When Ge4SSe2Te (space group Cm) is calculated with PET-OMat-S (machine-learned potential), the energy of formation is -0.18 eV/atom.